Computed values

Compound & Symmetry & System & Theory & Remark & Result \\
\hline
aqueous-phase Ge–O bond cleavage by H2O in the Ge(OH)3-OSiH3 model cluster for the oxide of SiGe & - & associative pathway in pure water, 6 extra explicit H2O & PBE0-D3(BJ)/SMD//B3LYP-D4 & this method missed its lab check & Gibbs energy of the product complex relative to the separated reactants (25 °C) 12.7 kJ/mol \\
entrance-channel complex of the gas-phase WBr3F2 + HF → WBr2F3 + HBr protolysis & - & 2S+1 = 2 & PBE0-D3(BJ)//ωB97X-D3(BJ) & not checked against measurements; strong spin-orbit coupling is left out & enthalpy at 298 K relative to the separated reactants -41.5 kJ/mol \\
GaAs & F-43m & interstitial Li at the As core of the Lomer edge dislocation, Burgers vector 1/2⟨110⟩, line along ⟨110⟩, glide plane (001), core structure: 5/7 ring, one defect per 16.0 Å of line & r2SCAN & the crystal between the cell's cores is strongly sheared & distance from Li to its nearest atom (in the bulk, charge +1) 2.50 Å; Löwdin charge of Li (in the bulk, charge +1) 0.76 e \\
non-crystalline Zr2Al2O7 & - & reaction Al-O + H2 → Al-H + H-O of one molecule with one Al-O bond, at one 1.81 Å bond picked for a low transition state, with the attacked Al bonded to 5 O, and the leaving O to 1 Al and 2 Zr at angles of 101° and 125° to the bond, before the molecule comes & r2SCAN+rVV10 & a learned potential made the glass & Bader charge of the attacked Al 2.51 e; Bader charge of the leaving O -1.40 e \\
rutile (titanium(IV) oxide) & - & Ti-site Cr, M_tot = 2 μ_B at q = 0, M_tot = 3 μ_B at q = -1 & HISS + one-dimensional multiphonon theory with HSE06 coupling & depends on the cell's size; depends on where the coupling is taken; such values missed their lab check badly, and real capture can be far faster & direct multiphonon capture cross-section at 300 K (electron capture at charge 0) 2.8e-21 cm² \\
the aqueous oxidation of the Si-Si bond of Si(SiH3)(OH)2-SiH3 (a cluster model of silicon) by H2O2 & - & 6 further explicit waters, etchant at 1 mol/L, multistep oxidation & ωB97M-V/SMD//B3LYP-D4 & this method missed its lab check & Gibbs energy of the reactant complex relative to the separated reactants (25 °C) 16.1 kJ/mol; Gibbs energy of the intermediate relative to the separated reactants (adduct, 25 °C) 66.6 kJ/mol; Gibbs energy of the second transition state relative to the separated reactants (Si-O forms, Si-Si breaks, O-O breaks and H transfer, 25 °C) 87.9 kJ/mol; Gibbs energy of the product complex relative to the separated reactants (25 °C) -534.9 kJ/mol \\
O2 interstitial in amorphous Ga-Zn oxide with a cation ratio of Ga:Zn = 5:1 & - & E_F = E_CBM, with respect to O2(g) & HISS & a learned potential made the glass; not checked against measurements, and a related check on crystals missed; without dispersion & standard deviation over sites beside voids of the formation energy (charge 0) 0.23 eV; standard deviation over sites beside voids of the formation energy (charge -1) 0.36 eV; standard deviation over sites beside voids of the formation energy (charge -2) 0.34 eV \\
sphalerite zinc monoselenide & - & Li–vacancy complex (Li_Zn–V_Se), q = -1 & r2SCAN & such values missed their lab check, which had only other elements & initial-state Zn 2p binding-energy shift from the perfect crystal (mean over 3 atoms 2.6 Å from the defect's centre) -0.10 eV; initial-state Se 3d binding-energy shift from the perfect crystal (mean over 3 atoms 3.1 Å from the defect's centre) -0.78 eV; initial-state Se 3d binding-energy shift from the perfect crystal (mean over 6 atoms 4.0 Å from the defect's centre) -0.32 eV; initial-state Zn 2p binding-energy shift from the perfect crystal (mean over 5 atoms 4.2 Å from the defect's centre) -0.40 eV; initial-state Se 3d binding-energy shift from the perfect crystal (mean over 3 atoms 5.0 Å from the defect's centre) -0.29 eV \\
(0001)-oriented α-Al2O3 with its surface hydroxylated to 15.3 bridging OH per nm² & - & Cr atom (in C5CrO5; bonded to 5 C, and to O of the surface) of the adsorbed product of the step Cr(CO)6 → Cr(CO)5* + CO, at a coverage of 0.73/nm² & r2SCAN ΔSCF on r2SCAN+rVV10 geometries & not checked against measurements; the product may have lower forms; less sure for a transition metal in a compound & core-level Cr 2p3/2 binding-energy shift (relative to Cr bonded to 6 C in gaseous Cr(CO)6) -2.06 eV; initial-state part of the Cr 2p3/2 shift (relative to Cr bonded to 6 C in gaseous Cr(CO)6) -1.22 eV; final-state (screening) part of the Cr 2p3/2 shift (relative to Cr bonded to 6 C in gaseous Cr(CO)6) -0.84 eV \\
subsurface interstitial H under the Si/Ti-terminated Ti5Si3(0001) surface & - & the most weakly bound atom of an adsorbed layer of 10.4 H atoms/nm² (5 per cell), with the others left on the surface, most stable site up to 2.15 Å deep & r2SCAN+rVV10 on rescaled rev-vdW-DF2 geometries & the same calculation in rev-vdW-DF2 missed its lab check on pure metals; the slab may have a lower magnetic state & energy relative to H on the surface -0.46 eV \\
clean AlN (10-10) & - & reaction GaCl3(g) → GaCl2* + Cl* (dissociative adsorption; GaCl2 goes to the N atom and Cl to the Al atom) at two top atoms that face each other across a trough (bare Al and bare N), lateral cell area of 1.23 nm² & HSE06-D3(BJ)//r2SCAN+rVV10 & r2SCAN+rVV10 missed its lab check on barriers; other bonds change too & activation barrier (from the adsorbed state) 0.24 eV; transition-state energy (relative to the separated reactants) -4.02 eV; reverse barrier 0.05 eV \\
clean (110) surface of InP & - & etch step XeF2(g) → 2 F (each on 1 In) + Xe (near the surface, with no covalent bond to it) (XeF2 breaking its Xe-F bond), A = 1.47 nm² per surface cell & RPBE//r2SCAN+rVV10 & not checked against measurements & adsorption energy before reaction (negative if bound) -0.15 eV; reaction energy (from the separated reactants to the product) -2.95 eV \\
wurtzite GaN & P63mc & Sn on Ga's site next to interstitial F, charge 0, Cs symmetry, local vibrational mode: the 5th highest of 6, in a phonon gap & r2SCAN & - & share of the mode's kinetic energy (on the defect's F) 0.71; share of the mode's kinetic energy (on an N 2.29 Å from the defect's F) 0.04; share of the mode's kinetic energy (on an N 2.30 Å from the defect's F) 0.04; share of the mode's kinetic energy (on an N 2.48 Å from the defect's F, the higher in share of 2 such) 0.03; share of the mode's kinetic energy (on an N 2.48 Å from the defect's F, the lower in share of 2 such) 0.03; angle of the motion from the c axis (for the defect's F) 88 degrees \\
hydrogenated amorphous silicon carbide (SiC:H) with 42% H (modelled as Si40C44H60) & - & reaction Si-CH3 + HBr → Si-Br + CH4 of one molecule with one Si-CH3 bond, at one 1.87 Å bond picked for a low transition state, with the attacked Si bonded to 1 H and 3 C, and the leaving C to 3 H and 1 Si at angles of 107°, 112° and 114° to the bond & r2SCAN+rVV10 & the glass is a bond-switching model & zero-point correction to the energy of the molecule beside the bond before it reacts (relative to the free gas and the empty glass) 0.06 eV; zero-point correction to the reaction energy (from the free gas and the empty glass, with the by-product removed to the gas) 0.08 eV \\
polar orthorhombic (Pca21) HfO2 with Sc on 3.12% of the cation sites and V on 3.12% of the cation sites & - & stress-free, one quasi-random Hf30ScVO64 cell, single domain, axis 1 the long one and 3 along the polarization as counted from fluorite & r2SCAN & not checked against measurements & piezoelectric constant e33 -1.48 C/m²; piezoelectric constant e31 -2.59 C/m²; piezoelectric constant e32 -1.73 C/m²; piezoelectric constant e15 -0.52 C/m²; piezoelectric constant e24 0.59 C/m² \\
surface step CH3C(O)2CHC(CH3)O* + O* → CH3C(O)2CHC(CH2)O* + OH* on the (100) face of iridium & - & - & harmonic transition-state theory on RPBE//rev-vdW-DF2 & - & log10 of the forward rate constant in s⁻¹ (200 °C, per site at unit coverages) 6.6; log10 of the forward rate constant in s⁻¹ (300 °C, per site at unit coverages) 7.7; log10 of the forward rate constant in s⁻¹ (400 °C, per site at unit coverages) 8.6; log10 of the backward rate constant in s⁻¹ (300 °C, per site at unit coverages) 2.1 \\